Calculated properties

HSE06@PBE run on pyrite-type CdS₂, +3% uniaxial strain along [111] finished: calculated bandgap energy = 2.02 eV
rev-vdW-DF2 run on CuSnO₂ (space group P4mm) finished: average volume per atom = 16.0 Å³ per atom